pristine W(110) compared with an amorphous Si3N4 surface carrying 4.3 NH2 and 4.3 NH groups per nm², initial uptake of tetrakis(dimethylamido)hafnium after the inhibitor aniline (100 Pa; a layer with a one-molecule gap in each cell wherever it stays), precursor at 10 Pa by transition-state theory on r²SCAN+rVV10 (no better than guessing on published processes) (remark: this method missed its lab check on sticking probabilities; first steps on ideal surfaces, not a film's selectivity; one patch of a glass that a learned potential made; the slab has a lower form; this approach missed its lab check on selectivity; uptake on W(110) may be too high) -> log10[uptake rate on W(110) / uptake rate on Si3N4] at 150 °C 0.8, log10[uptake rate on W(110) / uptake rate on Si3N4] at 250 °C 2.3, log10[uptake rate on W(110) / uptake rate on Si3N4] at 350 °C 3.5
H/Si(001)-(2×1), H-covered everywhere but the reaction site, reaction Si2H6(g) → SiH3* + SiH3* (dissociative adsorption; SiH3 goes to the Si atom and SiH3 to the Sn atom) at the two atoms of one dimer (bare Si and bare Sn), 2.36 nm² cell by HSE06-D3(BJ)//r²SCAN+rVV10 with a ωB97M-V cluster correction (remark: not checked against measurements; one fragment hasn't reached its own site; other bonds change too) -> energy of reaction, from isolated reactants to product -0.67 eV
YAl2Ge2 in P-3m1, r2SCAN structure by HSE06 + Boltzmann transport with a constant relaxation time (remark: the same calculation in r2SCAN missed its lab check on Hall coefficients for a constant mean free path; so anisotropic that a polycrystal's value can lie far from the mean) -> ordinary R_H at 295 K (H ∥ a, low-field limit, negative if electron-like) -4.31 ×10⁻¹⁰ m³/C, initial slope dρ_H/dB of the ordinary Hall resistivity at 295 K for B ∥ c (negative if electron-like) -1.70 ×10⁻¹⁰ m³/C, orientation-averaged normal Hall coefficient at 295 K (low field, negative for n-type conduction) -3.44 ×10⁻¹⁰ m³/C
clean Ge(001)-2×1 whose outermost atomic layer is Si, reaction SiH4(g) → SiH3* + H* (dissociative adsorption) at the two atoms of one dimer (bare Si and bare Si), 2.56 nm² cell by transition-state theory on rev-vdW-DF2//r²SCAN+rVV10 (remark: r2SCAN+rVV10 missed its lab check on barriers) -> log10 of the reaction rate per free site in s⁻¹ from the gas at 1 Torr and 300 °C 2.5, log10 of the reaction rate per free site in s⁻¹ from the gas at 1 Torr and 400 °C 2.6, log10 of the reaction rate per free site in s⁻¹ from the gas at 1 Torr and 500 °C 2.6, log10 of the rate constant in s⁻¹ from the adsorbed state at 300 °C 9.7, log10 of the rate constant in s⁻¹ from the adsorbed state at 400 °C 10.0, log10 of the rate constant in s⁻¹ from the adsorbed state at 500 °C 10.3